DFT results

Compound	Symmetry	Case	Method	Nearest-neighbour Br–Al distance, charge state +2 [Å]	Magnitude of the Br displacement from its lattice site for defect charge +2 [Å]	Nearest-neighbour Br–Al distance, charge state 0 [Å]	Magnitude of the Br displacement from its lattice site for defect charge 0 [Å]
ordered AlSb0.125As0.875	F-43m	substitutional Br on the As site, an ordered alloy, on the 24g site with 4 Al neighbours at a mean 2.47 Å	HSE06	2.71	0.04	2.50	0.88